Simulation summary

With PET-MAD-S 1.6 (machine-learned potential), we obtain for AlCuPtAg (Pmmm) (remark: doubtful: the cell and its end members may not have kept one structure) a mixing enthalpy with respect to P4/mmm Pt2CuAl and P4/mmm Ag2CuAl of -6.204 meV per atom.